According to DFT-r2SCAN, the Y-Ir-Pd compound Y$_{2}$IrPd in P4/mmm has a calculated band gap E$_{g}$ of 0.00 eV. According to DFT-r2SCAN, Rh$_{2}$B (rhodium boride) in Fdd2 has a calculated band gap E$_{g}$ of 0.00 eV. According to DFT-HSE06, La$_{2}$Cu$_{2}$O$_{5}$ (lanthanum copper oxide) in Pbam has a calculated band gap E$_{g}$ of 3.08 eV. At the r2SCAN+rVV10 level, HgC$_{3}$NH$_{4}$Cl$_{2}$ in P$\bar{1}$ shows a calculated band gap E$_{g}$ of 2.87 eV. According to r2SCAN+rVV10, C$_{9}$H$_{3}$Cl$_{2}$NO$_{2}$S in C2/c has a calculated band gap E$_{g}$ of 2.85 eV. According to DFT-HSE06, C$_{48}$H$_{26}$S$_{2}$ in C2 has a calculated band gap E$_{g}$ of 2.70 eV. According to DFT-HSE06, Sr$_{2}$FeGaO$_{5}$ (strontium iron gallium oxide) in Cmc2$_{1}$ has a calculated band gap E$_{g}$ of 3.62 eV. According to DFT-HSE06, MgCdPtO$_{4}$ (magnesium cadmium platinum oxide) in Imma has a calculated band gap E$_{g}$ of 2.67 eV.